DFT results

When a (110)-oriented surface of ordered Cs₀.₂Rb₀.₈Br [I4/mmm] (13.9 Å film) is calculated with optB88-vdW, the theoretical band gap is 4.0 eV. We ran HSE06+D3 on an ultrathin sheet of YSiTe₃ [P-31m] (1 layer) and found that its mean distance to the nearest neighbour is 2.589 Å, its height between the outermost atoms is 3.869 Å and its lattice constant a is 7.243 Å. When the Rh_Co defect in a sheet of CoAlCl₆ (1 in 4) is calculated with r2SCAN, the electron affinity is 5.5 eV. When a (100)-oriented surface of BaCuPS₄ [I-4] (10.1 Å film) is calculated with r2SCAN, the theoretical smallest direct gap is 2.314 eV. We ran LDA on a (110)-oriented surface of Ru₄IrNiAl₄ [P4mm] (4.1 Å film) (remark: doubtful: it includes the strain energy of another functional's geometry) and found that its surface energy is 2.7 J/m2. We ran HISS on a (110)-oriented surface of NaO₃ [Imm2] (13.4 Å film) (remark: doubtful: the cells may differ in a second way, such as a distortion that only some of them made, so their differences needn't come from the stated change) and found that its density of states within about 0.2 eV of the Fermi level is 0.265 states/eV per atom. When a neutral Mg vacancy (next to 2 In and 10 Mg) in Mg7In [C2/m] (32-atom cell) is calculated with HSE06, the density of states within about 0.4 eV of the Fermi level is 0.366 states/eV per atom. When an ultrathin sheet of CdI₂ is calculated with PBEsol, the electron affinity is 3.8 eV. When O substituting for N (next to 1 Y and 5 Zr) in YZr2N3 [I4/mmm] (1 in 15) is calculated with LDA, the density of states within about 0.4 eV of the Fermi level is 0.267 states/eV per atom. When a (0001)-oriented surface of CrAl₃ [P6₃/mmc] (6.8 Å film) is calculated with LDA, the density of states within about 0.2 eV of the Fermi level is 0.612 states/eV per atom, the spin polarisation near the Fermi level is 39.74 %, the largest spin moment on one atom is 1.785 μB, the magnetocrystalline anisotropy (positive for an easy axis) is 0.023 meV/atom, the magnetocrystalline anisotropy per area of the film (positive for an easy axis) is 0.175 mJ/m² and the orbital moment of the most magnetic element is -0.002 μB. When Al2GeO5 [Cmcm] is calculated with MACE-MPA-0 (machine-learned potential), the energy of formation is -2.6 eV/atom. When the Ge_C defect in Ti₂AlC MAX phase (1 in 8) is calculated with r2SCAN, the lattice constant a is 3.109 Å, the lattice constant c is 13.77 Å, the mean distance from the doped site to its 6 nearest neighbours is 2.338 Å and the change in volume per atom is 3.914 %.